Calculated properties

Calculations on Be migration by the vacancy mechanism in TaN in P-6m2 (on Ta's site, paired with a vacancy of Ta) with RPBE on r²SCAN geometries (remark: the same calculation in r2SCAN missed its lab check; a structure wasn't relaxed in its final electronic state) yield an extrinsic diffusion activation energy (fixed vacancy concentration) of 1.41 eV. Calculations on vacancy-mediated niobium diffusion in Mo2C (dimolybdenum carbide) in Pbcn (Mo-site substitution plus Mo vacancy, a < c < b cell convention) with RPBE on r²SCAN geometries (remark: the same calculation in r2SCAN missed its lab check) yield an extrinsic diffusion activation energy (fixed vacancy concentration) of 2.55 eV. With DFT-r2SCAN, we obtain for vacancy-mediated lanthanum diffusion in CuAl2 (copper dialuminide) in I4/mcm (on the Al sublattice, in a pair with one Al vacancy) (remark: this method missed its lab check; an upper bound) an extrinsic diffusion activation energy (fixed vacancy concentration) of 0.60 eV. With PBEsol on r²SCAN geometries, we obtain for vacancy-mediated calcium diffusion in TiC (titanium carbide) in Fm-3m (on the Ti sublattice, in a pair with one Ti vacancy) (remark: the same calculation in r2SCAN missed its lab check; an upper bound; a lower path may be missing) an extrinsic diffusion activation energy (fixed vacancy concentration) of 2.81 eV. With DFT-r2SCAN, we obtain for vacancy-mediated zinc diffusion in NbN (niobium nitride) in P-6m2 (on the Nb sublattice, in a pair with one Nb vacancy) (remark: this method missed its lab check) an extrinsic diffusion activation energy (fixed vacancy concentration) of 1.76 eV. With DFT-r2SCAN, we obtain for La migration by the vacancy mechanism in Ni2Si in Pnma (on Ni's site, paired with a vacancy of Ni, axes b < a < c) (remark: this method missed its lab check; the whole cell distorts, so it may depend on the cell's size) an extrinsic diffusion activation energy (fixed vacancy concentration) of 0.59 eV. Calculations on vacancy-mediated rhenium diffusion in V2AlC (vanadium aluminum carbide) in P63/mmc (on the Al sublattice, in a pair with one Al vacancy) with RPBE on r²SCAN geometries (remark: the same calculation in r2SCAN missed its lab check) yield an extrinsic diffusion activation energy (fixed vacancy concentration) of 1.38 eV. Calculations on vacancy-mediated lanthanum diffusion in NiSi (nickel monosilicide) in Pnma (Si-site species + V_Si pair, cell setting with b < a < c) with PBEsol on r²SCAN geometries (remark: the same calculation in r2SCAN missed its lab check; may not be converged with the cell's size; an upper bound) yield an extrinsic diffusion activation energy (fixed vacancy concentration) of -0.42 eV. With optB86b-vdW on r²SCAN geometries, we obtain for Au migration by the vacancy mechanism in ZrSi2 in Cmcm (on Si's site, paired with a vacancy of Si, axes c < a < b) (remark: the same calculation in r2SCAN missed its lab check) an extrinsic diffusion activation energy (fixed vacancy concentration) of 1.46 eV. Calculations on vacancy-mediated platinum diffusion in TiSi2 (titanium disilicide) in Cmcm (Si-site substitution plus Si vacancy, a < c < b cell convention) with DFT-r2SCAN (remark: this method missed its lab check) yield an extrinsic diffusion activation energy (fixed vacancy concentration) of 1.59 eV. With optB86b-vdW on r²SCAN geometries, we obtain for vacancy-mediated manganese diffusion in AuAl2 (purple plague) in Fm-3m (on the Al sublattice, in a pair with one Al vacancy) (remark: the same calculation in r2SCAN missed its lab check) an extrinsic diffusion activation energy (fixed vacancy concentration) of 0.92 eV. With PBEsol on r²SCAN geometries, we obtain for vacancy-mediated cadmium diffusion in HfN (hafnium nitride) in Fm-3m (on the N sublattice, in a pair with one N vacancy) (remark: the same calculation in r2SCAN missed its lab check) an extrinsic diffusion activation energy (fixed vacancy concentration) of 3.00 eV.